{"compound": "trigonal Hf6PdAs2", "space_group": "P31m", "system": "Hf_i (q = 0), 27 atoms per supercell", "method": "DFT-PBEsol", "electronic DOS in a window of about ±0.4 eV centered on the Fermi energy [states/eV per atom]": 0.688}
{"compound": "trigonal Ti6Ta2Mo", "space_group": "P-3", "system": "Ti_Ta (q = 0), 27-atom supercell, referenced to the pure elements", "method": "DFT (LDA)", "remark": "doubtful: it includes the strain energy of another functional's geometry", "defect formation enthalpy ΔHf [eV]": -0.10}